First-principles data

FeZrSc$_{3}$ in Pnma was studied in r2SCAN, where its mean sphere-integrated spin moment per Fe atom equals 1.19 Bohr magnetons.

Within r2SCAN, TaLiO$_{3}$ in P4/mbm is found to have an energy separation between the two highest valence bands of 0.00 eV.